Computed values

Task: estimate the PBEsol result for hexagonal Cu1 Pd2 Zn6 in P$\bar{6}$2m, hexagonal.
Answer: B$_0$ 131 GPa

Task: estimate the EAM (force field) result for rhombohedral Mo2 Ti3 in R$\bar{3}$m, rhombohedral.
Answer: B$_0$ 145 GPa

Task: estimate the PET-OMat-S (machine-learned potential) result for orthorhombic Ga1 Mg2 Si1 in Amm2, orthorhombic.
Answer: B$_0$ 56 GPa

Q: What does PBEsol give for orthorhombic Ca1 La1 Si2 in Pmc2$_1$, orthorhombic?
A: The B$_0$ is 67 GPa.

Q: What does PET-MAD-S 1.6 (machine-learned potential) give for rhombohedral Al3 As7 B2 Ga2 in R3m, rhombohedral?
A: The B$_0$ is 79 GPa.

Task: estimate the MACE-MPA-0 (machine-learned potential) result for tetragonal Pd2 Pt1 Si2 in P4/mbm, tetragonal.
Answer: B$_0$ 169 GPa

Task: estimate the GFN1-xTB (tight binding) result for tetragonal ordered Ta$_{0.125}$Nb$_{0.875}$ in P4/mmm, tetragonal.
Answer: B$_0$ 112 GPa

Q: What does PET-OMAD-S+D3(BJ) (machine-learned potential) give for orthorhombic Al1 Ga1 In1 Sb3 in C222$_1$, orthorhombic?
A: The B$_0$ is 51 GPa.

Task: estimate the PET-MAD-S 1.6 (machine-learned potential) result for trigonal Ge2 Ru3 in P$\bar{3}$m1, trigonal.
Answer: B$_0$ 170 GPa

Q: What does PBEsol give for tetragonal Al4 As2 P1 Sb1 in P$\bar{4}$m2, tetragonal?
A: The B$_0$ is 70 GPa.

Task: estimate the PBEsol result for Zr3Rh6Fe2Co in C2/m (remark: not the ground state).
Answer: B$_0$ 181 GPa

Q: What does PET-OMat-S (machine-learned potential) give for tetragonal B1 C2 In2 in I4/mmm, tetragonal?
A: The B$_0$ is 90 GPa.